## cubic perovskite Cl3CsGe
DFT (r2SCAN) results
V/N: 29.2 Å^3/atom